Task: estimate the SevenNet-0 (machine-learned potential) result for TiV3O8 (titanium vanadium oxide) (Pmm2).
Answer: atomic volume 10.5 Å³ per atom

Task: estimate the PET-OMat-S (machine-learned potential) result for cubic F6K3Sc.
Answer: atomic volume 18.8 Å³ per atom